First-principles data

r2SCAN+rVV10 predicts that the ligand transfer F* + Si(CH3)4 → CH3* + SiF(CH3)3, which hands CH3 to a top Zr atom (originally bonded to 6 F) on (100) surface of β-ZrF4 (1.54 nm² cell) has a new C–Zr bond length in the product of 2.17 Å.
r2SCAN with HSE06 band edges gives Be on Zn's site in wurtzite ZnO (space group P63mc) (in the growth that favours it most, with chemical potentials relative to the elements of -2.67 eV for Be and 0 eV for Zn) (remark: not checked against measurements) a defect formation energy at the valence band maximum (q = 0) of 0.56 eV and a defect formation energy E^f for a mid-gap Fermi level of 0.56 eV.
rev-vdW-DF2//r2SCAN+rVV10 predicts that MoCl5 adsorbed on a full inhibitor layer of benzotriazole (bound by benzotriazole + OH* → C6H4N3* + H2O; 2.1 per nm²), less one molecule per cell, on a-SiO2 with a surface OH coverage of 4.1 per nm² (1.45 nm² cell) (remark: not checked against measurements; one patch of a glass that a learned potential made; the reference layer relaxed to a lower form; the slab has a lower form) has a molecular adsorption energy (negative if bound) of -0.84 eV.
transition-state theory on r2SCAN+rVV10 gives tricarbonyl(trimethylenemethane)ruthenium adsorbed on amorphous Si2N2O (1.7 NH2/nm², 3.4 OH/nm², 3.4 NH/nm²) (1.18 nm² cell) (remark: not checked against measurements; one patch of a glass that a learned potential made; the slab has a lower form) an Arrhenius activation energy Ea,des for desorption of the intact molecule, T = 250 °C of 0.62 eV, a log10(ν_des / s⁻¹) for desorption of the intact molecule at 250 °C of 17.2, a decadic logarithm of the molecular desorption rate constant in s⁻¹ at 150 °C of 9.8, a decadic logarithm of the molecular desorption rate constant in s⁻¹ at 250 °C of 11.2, a decadic logarithm of the molecular desorption rate constant in s⁻¹ at 350 °C of 12.2 and a decadic logarithm of the molecular desorption rate constant in s⁻¹ at 450 °C of 12.8.
HSE06-D3(BJ) on r2SCAN+rVV10 geometries predicts that a stack of MoSe2, MoSe2 and WSe2 (bottom to top) in AbA BcB CbC stacking (sites lettered from the bottom, anions in capitals, strained to a common lattice) (remark: not checked against measurements) has an out-of-plane potential difference (top minus bottom, in vacuum) of -19.9 mV and a vertical 2D polarization (up is positive) of -0.176 pC/m.
optB88-vdW//rev-vdW-DF2 predicts that the reaction Ru(acac)* → Ru(CH3C(O)CC(CH3)O)* + H* on Ru/Si-terminated CsCl-type RuSi(110) (acac: acetylacetonate) (remark: this method puts whole depositions too far uphill) has a ΔE_rxn (species adsorbed separately) of 0.28 eV.
ωB97M-V//ωB97X-D3(BJ) predicts that the gas-phase dissociative electron attachment e⁻ + AlHF2 → AlHF⁻ + F (remark: not checked against measurements) has a thermochemical threshold Eth(0 K) of 5.42 eV.
B2GP-PLYP-D3(BJ)//ωB97X-D3(BJ) gives the gas-phase dissociative ionization e⁻ + Si(SiMe3)F2 → Si(SiMe3)F + F⁺ + 2 e⁻ (remark: not checked against measurements) a thermochemical threshold Eth(0 K) of 22.98 eV.
r2SCAN molecular dynamics predicts that the recoil ejection of TiF from the surface of initially bare TiN(100), then modified (added F: 5.6 per nm²) (kick along the outward normal to the group TiF as a whole, which has 5 Ti-N bonds to the surface and whose Ti lies 1.79 Å below the highest atom, 0.71 nm² cell at 0 K, one trajectory after a recoil of 8.993 eV) has a vertical displacement of TiF at 10.15 fs of 0.510 Å, a vertical displacement of TiF at 21.66 fs of 1.04 Å, a vertical displacement of TiF at 34.67 fs of 1.54 Å, a vertical displacement of TiF at 50.7 fs of 2.03 Å, a vertical displacement of TiF at 70.35 fs of 2.51 Å and a vertical displacement of TiF at 95.61 fs of 3.05 Å.
RPBE//r2SCAN+rVV10 gives the reaction 1/2 S2(g) → S(surface) on S adsorbed on clean Ni(100), coverage 12.5 nm⁻² (0.96 nm² cell) (remark: r2SCAN+rVV10 missed its lab check; a rebuilt layer, which a real surface needn't reach; its electronic state is in doubt; this coverage is unstable against its neighbours, or a lower structure was missed) an average reaction energy from zero to this coverage of -1.81 eV and a ΔEr averaged over the coverage interval starting at 8.3 nm⁻² and ending at this coverage of -0.45 eV.
CCSD(T)//ωB97X-D3(BJ) predicts that the gas-phase dissociative ionization e⁻ + POF2 → POF⁺ + F + 2 e⁻ (remark: not checked against measurements) has a thermochemical threshold Eth(0 K) of 15.10 eV.
r2SCAN+rVV10 gives the ligand transfer F* + TiCl4 → Cl* + TiFCl3, which hands Cl to a top Hf atom (originally bonded to 6 F) on HfF4(100) (1.52 nm² cell) a zero-point correction to the adsorption energy before reaction of 0.05 eV and a ZPE correction to the reaction energy (separated reactants → separated products) of 0.00 eV.
ωB97M-V without VV10//ωB97X-D3(BJ) gives gaseous Cu(OH)(Me-amd) (name: (N,N'-dimethylacetamidinato)(hydroxo)copper) a molecular dipole moment of 4.52 D.
r2SCAN+rVV10 predicts that a rutile cell of 8 TiO2 formula units in which hafnium replaces 3 of the titanium atoms (one quasi-random cell, stress-free, space group Imm2) (remark: not checked against measurements) has a normalised weight w_O at the valence band edge of 0.99, a normalized projection of the CBM onto Ti atoms of 0.88, a normalized projection of the CBM onto Hf atoms of 0.07 and a normalized projection of the CBM onto O atoms of 0.05.
DFT-r2SCAN predicts that the 96 O atoms in InGaZnO4 with an amorphous structure (defect-free, quenched sample 3) (remark: such values missed their lab check; a learned potential made the glass) has a mean absolute C_Q(¹⁷O) (all sites) of 3.80 MHz, a site-averaged magnitude of the ¹⁷O NMR quadrupolar coupling C_Q (48 sites with 3 metal atoms in the first coordination shell) of 5.03 MHz and a site-averaged magnitude of the ¹⁷O NMR quadrupolar coupling C_Q (48 sites with 4 metal atoms in the first coordination shell) of 2.56 MHz.
r2SCAN-D4/SMD//B3LYP-D4 predicts that Si-F bond breaking in Si(OH)F2-F (etch species: OH⁻, solvent: water) (3 further explicit waters, etchant at 1 mol/L, associative path) (remark: this method missed its lab check) has an activation free energy at 25 °C (largest rise from the reactants or any earlier minimum) of 40.9 kJ mol⁻¹ and a log10(k_Eyring/s⁻¹) per bond at 25 °C with 1 mol/L etchant of 5.6.
RPBE//r2SCAN+rVV10 gives the reaction Mg* + BF3(g) → [1 B in Mg's place, with 1 F adsorbed]* + MgF2(g) at a top Mg atom (originally bonded to 5 O) on MgO(100) at zero adsorbate coverage (1.41 nm² cell) (remark: not checked against measurements) a reaction energy for the conversion step of 2.67 eV.
transition-state theory on rev-vdW-DF2//r2SCAN+rVV10 gives the reaction Hf(MeCp)2Me(OMe) → Hf(MeCp)2(OMe)* + Me* (Hf(MeCp)2Me(OMe) = methoxo(methyl)bis(methylcyclopentadienyl)hafnium) at a full inhibitor layer of butanal (bound by butanal → C4H7O* + ½ H2; 4.0 per nm²), less one molecule per cell, on bare W(110) (1.48 nm² cell, gas at 10 Pa) (remark: not checked against measurements; from a constrained structure, not a true saddle; the inhibitors move aside, over an unknown barrier; with estimated vibrations) a lg(k/s⁻¹) for the reaction starting from the adsorbed state, 250 °C of -18.6.
r2SCAN+rVV10 gives a free-standing (110) slab of nonpolar orthorhombic (Pbcn) ZrO2 with 2 cation layers (indexed on a 5.0 × 5.6 × 5.2 Å cell, bare, held to its symmetry) (remark: not checked against measurements; the Pbcn crystal isn't quite a minimum; keeps its phase only while its symmetry is held) a ⟨M–O⟩ bond length of 2-coordinated surface O atoms of 2.00 Å, an average Bader charge of surface O_2c of -1.25 e, a ⟨M–O⟩ bond length of 3-coordinated surface O atoms of 2.10 Å and an average Bader charge of surface O_3c of -1.35 e.
PBE0-D3(BJ)/SMD//B3LYP-D4 gives the aqueous reaction HF + Si(OH)3(OSiF3) → SiF3(OH) + SiF(OH)3 (undissociated molecules at 1 mol/L in pure water, no explicit solvent) (remark: checked against only a few measurements; the continuum hydrates HF too weakly) a Gibbs free energy of reaction at 25 °C of -33.1 kJ mol⁻¹.
ωB97X-D3(BJ) predicts that the gas-phase reaction Hf(N(CH3)2)3Cp + Si(NH2)4 → Hf(NHSi(NH2)3)(N(CH3)2)3 + CpH (second reactant: a molecular model of an amino group; surface modeled: silicon nitride) (remark: the new group bends back onto the metal, which a surface may not allow) has a reaction entropy ΔSr (298 K, 1 bar) of 21.8 J/(mol K) and a zero-point energy correction to the reaction enthalpy of -6.4 kJ mol⁻¹.
DFT-r2SCAN gives layered hexagonal (held flat) GaN with Ca on 25% of the cation sites and Ti on 25% of the cation sites (stress-free, one quasi-random Ga24Ca12Ti12N48 cell) (remark: not checked against measurements) an a-axis lattice constant of 3.537 Å and a lattice parameter c of 4.602 Å.
HSE06 ΔSCF predicts that a Si atom (bonded to 2 O at 1.64 to 1.65 Å and 2 Si at 2.33 to 2.35 Å; 3.9 Å from the defect's centre; 0.8 Å into the Si0.75Ge0.25 from the interface) at interstitial H (charge +1; 1.4 Å into the amorphous SiO2 from the interface) in a stack of SiO2 on the (001) surface of Si0.75Ge0.25 constrained in plane to the silicon lattice (remark: atoms' shifts narrowly missed their lab check; one small model of the interface; the alloy is an ordered stand-in; the frozen core made Si's shifts 12% too large in test molecules) has a Si 2p core-level shift (CLS) referenced to the same atom in the defect-free cell of 0.40 eV.
rev-vdW-DF2 predicts that the reaction Rh(cod)(Cp)* → Rh(cyclo[CCHCHCHCH])(cod)* + H* on Rh(111) precovered with 10.2 H per nm² (1.57 nm² cell, cod: 1,5-cyclooctadiene) (remark: this method missed its lab check on clean surfaces' barriers; the barrier may be too high, as the path starts above the reactants' lowest state; any barrier to entering the layer is left out) has a transition-state energy relative to the gas-phase reactant of -0.94 eV.
r2SCAN-D4//ωB97X-D3(BJ) predicts that the gas-phase oxidative addition CoCp(CO) + SiH2Cl2 → CoH(SiHCl2)Cp(CO) (remark: the same calculation in ωB97M-V missed its lab check on transition metals' reaction enthalpies) has a molar reaction enthalpy ΔrH at T = 298 K of -145.6 kJ mol⁻¹.
DFT-r2SCAN gives interstitial F at the threading mixed (a+c) dislocation in GaN (space group P63mc) (Burgers vector 1/3⟨11-23⟩, line along [0001], glide plane (1-100), lowest core structure found, one defect per 10.4 Å of line) (remark: this method missed its lab check in Si; the core shifts or is rebuilt, so it depends on the defects' spacing; may not be converged with the cell's size) a segregation energy from the bulk (charge state -1) to the dislocation core (charge state 0), Fermi level at mid-gap, sign chosen so that positive means attraction of 3.16 eV, a segregation energy to the dislocation for charge state +2, sign chosen so that positive means attraction of 5.10 eV, a segregation energy to the dislocation for charge state +1, sign chosen so that positive means attraction of 4.99 eV, a segregation energy to the dislocation for charge state 0, sign chosen so that positive means attraction of 4.20 eV and a segregation energy to the dislocation for charge state -1, sign chosen so that positive means attraction of 3.06 eV.
scalar-relativistic MP2 gives an isolated system of one neutral technetium atom and one neutral bismuth atom (lowest electronic state found, relative to the separate atoms) (remark: not checked against measurements; lacks spin-orbit coupling, which matters here) an interatomic potential energy U(r) at r = 2.2 Å of -1.340 eV and an interatomic potential energy U(r) at r = 2.4 Å of -1.630 eV.
collision theory for hard spheres 5 Å across predicts that the metathesis reaction MoO2I2 + AlH(CH3)2 → MoH(O)2I + Al(CH3)2I in the gas phase (remark: not checked against measurements; no saddle was found, and the real rate may be far lower; the pair may be trapped as a complex) has a decadic logarithm of an upper limit on the reaction rate constant in cm³ per molecule per second at 100 °C in the high-pressure limit of -9.5, a decadic logarithm of an upper limit on the reaction rate constant in cm³ per molecule per second at 200 °C in the high-pressure limit of -9.5, a decadic logarithm of an upper limit on the reaction rate constant in cm³ per molecule per second at 300 °C in the high-pressure limit of -9.4 and a decadic logarithm of an upper limit on the reaction rate constant in cm³ per molecule per second at 400 °C in the high-pressure limit of -9.4.
DFT-HSE06 predicts that Hf_i in monoclinic HfO2 (space group #14) (net spin 0 μB at charge +4 and 1 μB at charge +3) (remark: an unsure charge correction; the host also self-traps holes; such values missed their lab check) has a free-to-bound emission linewidth at 0 K (hole capture in charge state +3) of 0.49 eV.
transition-state theory on CCSD(T)//PBE0-D3(BJ) gives the gas-phase reaction TiF4 + H2O → TiF3(OH) + HF (remark: not checked against measurements; the saddle lies below the separated products; the barrier from the reactants' complex may be much higher) a log10 of the pseudo-first-order rate constant in s⁻¹ at 100 Pa of co-reactant and 200 °C of -0.2, a log10 of the pseudo-first-order rate constant in s⁻¹ at 100 Pa of co-reactant and 300 °C of 0.4 and a log10 of the pseudo-first-order rate constant in s⁻¹ at 100 Pa of co-reactant and 400 °C of 0.9.
optB88-vdW//rev-vdW-DF2 gives CH3C(CH2)(CH3)NH2(ads) on Mo(110) (remark: the same calculation in rev-vdW-DF2 missed its lab check) a formation energy relative to CH4(g), NH3(g) and H2(g) of 1.40 eV.
ωB97M-V//r2SCAN+rVV10 predicts that adsorption system of ZrCl4 on hydroxylated Y2O3(111) (bixbyite), 3.1 bridging OH nm^-2 (coverage 0.52 per nm², intact) (remark: not checked against measurements; at best metastable, as a reacted form is lower in r2SCAN+rVV10; a bond of the surface opens) has an E_slab+ads − E_slab − E_ads,free of -3.71 eV.